Computed values

* Ge3SnO8 (Pmmm, #47): HSE06 calculated band-gap energy 3.08 eV
* Cs2SiCl5I (I4mm): PBEsol bulk modulus 11 GPa
* Pb4Ge3Si3 (Imm2): HISS calculated band-gap energy 0.00 eV
* intermetallic Sc4TiVCo6 (C2/m, #12): PBEsol average volume per atom 13.8 A^3/atom
* calcium oxide (CaO2) (C2/c, #15): PET-OMAD-S (machine-learned potential) Debye temperature from elastic constants 533.8 K
* Zn2ScAl3O8 (R-3m), on the lattice of Zn2ScGa3O8: r2SCAN calculated direct band gap 3.915 eV
* chromium chloride (CrCl3) (R-3c, #167), with the lattice vectors of MoCl3: PBEsol highest spin moment of any atom 2.676 Bohr magnetons [measured: unstrained CrCl3 (vacancy-ordered CdCl2 type): ordered moment = 3 μB (for Cr)]
* beta-InSe (P63/mmc), +2% uniaxial strain along [1-100]: LDA average volume per atom 28.0 A^3/atom
* SnSi6C (P-42m, #111), +2.4% (001) biaxial strain: MS2 elastic strain energy 11.90 meV atom⁻¹, direction-averaged in-plane stress σ_ip (positive for tension) 4.005 GPa
* cadmium nitride (Cd3N2) (R-3c, #167): PBEsol average volume per atom 15.4 A^3/atom
* intermetallic Ti2AuAg3 (P4mm, #99): AM05 (remark: doubtful: it includes the strain energy of another functional's geometry) formation enthalpy -0.10 eV per atom
* cobalt gallium selenide (CoGa2Se4) (I-42m, #121), +0.75% (001) biaxial strain: HSE06 average volume per atom 24.4 A^3/atom
* BeCd4STe4 (Imm2, #44): N12 calculated band-gap energy 0.69 eV
* CsRb2At3 (P-3m1, #164): PBEsol calculated direct band gap 2.988 eV
* intermetallic Rh2In3 (P-3m1, #164): PET-OMat-S (machine-learned potential) G_Hill 42.99 GPa, VRH-averaged elastic modulus E 113.8 GPa, c11 162.4 GPa, c12 79.01 GPa, c13 73.58 GPa, c33 190.1 GPa
* potassium bismuth zirconium oxide (KBiZr2O6) (P4mm, #99): PBEsol lowest zone-centre optic mode frequency (negative when imaginary) -58.42 cm^-1
* Ca2AuAs (Fm-3m): PBEsol (remark: without LO-TO splitting) ω_max(Γ) 195 cm^-1
* hafnium zirconium niobium nitride (Hf2ZrNbN4) (P3m1, #156): r2SCAN room-temperature resistivity 56.6 μΩ cm
* Ga2Al3As4Sb (R3m, #160): r2SCAN (remark: without LO-TO splitting) ω_max(Γ) 381 cm^-1
* gallium aluminum nitride (Ga3AlN4) (Cm, #8): r2SCAN average volume per atom 11.8 A^3/atom
* intermetallic Pd2Cu2Sn (I4mm, #107), with the lattice vectors of Au2Cu2Sn: PBEsol (remark: without LO-TO splitting) ω_max(Γ) 160 cm^-1
* Sn5Ge4C3 (P3m1, #156): HSE06 (remark: doubtful: it includes the strain energy of another functional's geometry) formation enthalpy 0.60 eV per atom
* intermetallic Pd6HfSn (Fm-3m, #225): TM DOS near E_F (about ±0.4 eV) 0.202 states/eV per atom
* Ba2YO3F (P4/nmm, #129): r2SCAN average volume per atom 18.6 A^3/atom